Calculated properties

formula & space group & experimental value & method & calculated density [g/cm³] & cohesive energy (E$_{coh}$) [eV atom⁻¹] \\
\hline
Tl2SnS3 & C2/m & density = 6.27 g/cm³ (monoclinic) & r2SCAN+rVV10 & 6.36 & 3.40 \\